tetragonal AlZr in P4/mmm by EAM (force field) (remark: doubtful: the cell and its end members may not have kept one structure) => mixing enthalpy (reference states: Zr and Al, both in space group Fm-3m) 63.07 meV/atom